Calculated properties

Compound	Symmetry	System	Functional	Result
monoclinic Ba₂Sr₃As₄	P2₁/c	-	r2SCAN+rVV10	distance to the next valence band 0.00 eV
cubic Y₃Mg₃Co	Fd-3m	-	r2SCAN meta-GGA	plasma frequency 2.20 eV; rms Fermi velocity 2.36 ×10⁵ m/s; resistivity times mean free path 26.8 ×10⁻¹⁶ Ω m²
orthorhombic Ni₁₄IrGe	Amm2	-	r2SCAN meta-GGA	field gradient Vzz (Ge) -5.61 ×10²¹ V/m²; field gradient's asymmetry (Ge) 0.12; quadrupole coupling size (Ge) 26.6 MHz; highest NQR line (Ge) 4.42 MHz
LaAu8Zn4	I4/mmm	-	r2SCAN meta-GGA	electrons per atom (filled shells, Zn 3d) 10; band centre from the Fermi level (filled shells, Zn 3d) -7.85 eV
tetragonal Ni₇AlSb₂P₂	I4/mmm	-	r2SCAN meta-GGA	electrons per atom (filled shells, Sb 5p) 3.3; band centre from the Fermi level (filled shells, Sb 5p) -3.81 eV; electrons per atom (filled shells, P 3p) 3.7; band centre from the Fermi level (filled shells, P 3p) -4.13 eV
monoclinic FeTiV₄O₁₂	C2	-	r2SCAN+U	mean Bader charge (Fe) 1.54 e; mean Bader charge (Ti) 2.43 e; mean Bader charge (V) 2.26 e; mean Bader charge (O) -1.08 e
monoclinic Sr₃In₂Si₄	C2/m	-	HSE06 hybrid DFT	computed band gap 0.0 eV
triclinic C₁₉H₁₁Br₂NO	P-1	-	r2SCAN+rVV10	computed band gap 2.7 eV
hexagonal LaHfPd₄Al₂	P-6m2	-	r2SCAN meta-GGA	mean Bader charge (La) 1.53 e; mean Bader charge (Hf) 1.78 e; mean Bader charge (Pd) -1.57 e; mean Bader charge (Al) 1.49 e
LiBiW2O8	P2/c	-	r2SCAN meta-GGA	hole mass (at 4° from the normal to the ab plane) 0.40 m_e; hole mass (at 4° from a) 0.82 m_e; hole mass (along b) 1.1 m_e
monoclinic Ag₂Sn₃Se₈	C2/m	119Sn Mössbauer spectroscopy	r2SCAN+rVV10	mean isomer shift against CaSnO3 or SnO2 1.48 mm/s
LiCrAsO	Pmma	-	r2SCAN meta-GGA	volume 14 Å³/atom
monoclinic Sr₃UZr₂N₆	C2/m	-	HSE06 hybrid DFT	computed band gap 0.0 eV
trigonal Nb₃V₂W₄	P-3m1	-	r2SCAN meta-GGA	resistivity times mean free path along worst axis 8.61 ×10⁻¹⁶ Ω m²
La2Al3Sn3	Pmmm	-	r2SCAN meta-GGA	field gradient Vzz (La) 1.87 ×10²¹ V/m²; field gradient's asymmetry (La) 0.77; quadrupole coupling size (La) 9.32 MHz; highest NQR line (La) 1.87 MHz
monoclinic Sc₆C₂AsSe₃	C2/m	-	r2SCAN meta-GGA	plasma frequency 2.81 eV; rms Fermi velocity 5.01 ×10⁵ m/s; resistivity times mean free path 32.1 ×10⁻¹⁶ Ω m²; lowest plasma frequency 2.27 eV; highest plasma frequency 3.28 eV; resistivity times mean free path along best axis 24.8 ×10⁻¹⁶ Ω m²
rhombohedral Ti₄MoC₄N	R-3m	-	r2SCAN meta-GGA	bulk modulus 289 GPa
SrSn4(PO4)6	R-3	-	r2SCAN meta-GGA	computed least direct gap with spin-orbit coupling 4.62 eV
orthorhombic La₂ZrCu	Cmmm	-	r2SCAN meta-GGA	states at the Fermi level 0.93 per eV per atom
orthorhombic ScNiZn	Cmcm	-	r2SCAN meta-GGA	elastic constant (C44) 48.3 GPa; elastic constant (C55) 85.9 GPa; elastic constant (C66) 42.7 GPa
cubic Y₂CuAl	Fm-3m	-	r2SCAN meta-GGA	plasma frequency 3.10 eV; rms Fermi velocity 3.53 ×10⁵ m/s; resistivity times mean free path 18.9 ×10⁻¹⁶ Ω m²
monoclinic Ag₃AmF₇	Cm	-	r2SCAN meta-GGA	nearest neighbours (Am–F) 2.17 Å; nearest neighbours (Ag–F) 2.31 Å
monoclinic Mg₂Al	C2/m	-	r2SCAN meta-GGA	states at the Fermi level per eV per atom of its element (Al 3p) 0.39
monoclinic Ba₂SrIn₂Sb₄	C2/m	-	r2SCAN+rVV10	mean Bader charge (Ba) 1.33 e; mean Bader charge (Sr) 1.40 e; mean Bader charge (In) 0.36 e; mean Bader charge (Sb) -1.19 e
monoclinic C₈H₁₆CuF₆N₄O₄V	P2/c	-	r2SCAN+rVV10	mean Bader charge (N) -1.31 e; mean Bader charge (H) 0.39 e; mean Bader charge (Cu) 1.19 e; mean Bader charge (V) 2.42 e; mean Bader charge (C) 0.57 e; mean Bader charge (O) -1.24 e
tetragonal Y₂RuZn₄	P4/nmm	-	r2SCAN meta-GGA	bulk modulus 99 GPa
tetragonal Sc₂MgCBi	P4/mmm	-	r2SCAN meta-GGA	mean Bader charge (Sc) 1.54 e; mean Bader charge (Mg) 1.60 e; mean Bader charge (C) -2.61 e; mean Bader charge (Bi) -2.06 e
orthorhombic BaO₃	Aea2	-	GW (G0W0@r2SCAN)	computed least direct gap 5.63 eV; quasiparticle weight at valence top 0.77; quasiparticle weight at conduction bottom 0.82; computed band gap with spin-orbit coupling 5.63 eV; computed least direct gap with spin-orbit coupling 5.63 eV
tetragonal Mn₂CoPt	P4/mmm	-	r2SCAN meta-GGA	sizes of spin moments (with spin-orbit coupling, Mn) 3.58 μB; sizes of spin moments (with spin-orbit coupling, Co) 1.57 μB; sizes of spin moments (with spin-orbit coupling, Pt) 0.40 μB; net spin moment (with spin-orbit coupling) 9.04 μB per formula unit
monoclinic Li₂PaCoH₈	P2/m	-	r2SCAN meta-GGA	reflectance (450 nm) 18 %; reflectance (550 nm) 13 %; reflectance (633 nm) 11 %; reflectance (650 nm) 12 %
tetragonal Y₄Ru₃Cu	P4/mmm	-	r2SCAN meta-GGA	unscreened plasma energy of free electrons 4.42 eV; least unscreened plasma energy over polarisations 4.18 eV; lowest plasmon 11.50 eV; plasmonic quality −ε1/ε2 at 633 nm 0.23; sunlight absorbed by an opaque piece 41 %; daylight through a 10 nm film 31 %
orthorhombic GdOsB₂	Pnma	155Gd Mössbauer spectroscopy	r2SCAN meta-GGA	isomer shift against a source in SmPd3 (Gd) 0.37 mm/s; quadrupole coupling (Gd) 3.48 mm/s; field gradient Vzz (Gd) 7.90 ×10²¹ V/m²; field gradient's asymmetry (Gd) 0.15